{"formula": "thermal atomic layer deposition of NiSi from Ni(CO)4, followed by Si2Cl6 and then H2, on the mixed Ni/Si-terminated NiSi(111) surface", "case": "doses: 10 Pa for 2 s then 100 Pa for 10 s then 100 Pa for 10 s, with 5 s purges", "xc": "a mean-field microkinetic model on RPBE//rev-vdW-DF2 (worse than guessing on published processes)", "remark": "this model missed its lab check; growth from the precursor alone may be false; the model has no sink for the precursor's carbon, so any that stays limits growth; no growth of NiSi; that may be false, as this functional puts deposition too far uphill", "net areal density of Ni atoms added per cycle at 400 °C [atoms/nm²]": 0.00, "net areal density of Si atoms added per cycle at 400 °C [atoms/nm²]": 0.00}
{"formula": "NiSi2 ALD (thermal, substrate: Si-terminated NiSi2(111), pulse 1: Ni(acetylacetonate)2, pulse 2: SiH3Cl)", "case": "doses: 10 Pa for 2 s then 100 Pa for 10 s, with 5 s purges, acac: acetylacetonate", "xc": "a mean-field microkinetic model on rev-vdW-DF2 (worse than guessing on published processes)", "remark": "this model missed its lab check; the model has no sink for the precursor's carbon, so any that stays limits growth; saturation is unsure, as dense layers rebuild the surface; no growth of NiSi2, with solid SiO2 favoured; that may be false, as this functional puts deposition too far uphill", "net areal density of Ni atoms added per cycle at 200 °C [atoms/nm²]": 0.00, "net areal density of Si atoms added per cycle at 200 °C [atoms/nm²]": 0.00, "net areal density of Ni atoms added per cycle at 300 °C [atoms/nm²]": 0.00, "net areal density of Si atoms added per cycle at 300 °C [atoms/nm²]": 0.00, "net areal density of Ni atoms added per cycle at 400 °C [atoms/nm²]": 0.00, "net areal density of Si atoms added per cycle at 400 °C [atoms/nm²]": 0.00}
{"formula": "thermal ALD of Ni2Si on Ni-terminated δ-Ni2Si(100) (axes b < a < c) from Ni(iPr-dad)2, then SiH4", "case": "doses: 10 Pa for 2 s then 100 Pa for 10 s, with 5 s purges, iPr-dad: 1,4-diisopropyl-1,4-diazabutadiene", "xc": "a mean-field microkinetic model on optB88-vdW//rev-vdW-DF2 (worse than guessing on published processes)", "remark": "this model missed its lab check; growth from the precursor alone may be false; the model has no sink for the precursor's carbon, so any that stays limits growth; saturation is unsure, as dense layers rebuild the surface; self-limited growth, off the film's composition, with solid C favoured; may be a numerical spike", "net areal density of Ni atoms added per cycle at 200 °C [atoms/nm²]": 0.76, "net areal density of Si atoms added per cycle at 200 °C [atoms/nm²]": 1.5}